formula  space group  method  result
Zr$_{3}$NbO$_{8}$  P$\bar{4}$3m, #215  DFT-HSE06  calculated electronic band gap 0.00 eV
Y$_{4}$LaAl$_{5}$  P4/mmm, #123  DFT-PBEsol  bulk resistivity at room temperature 37.6 uOhm cm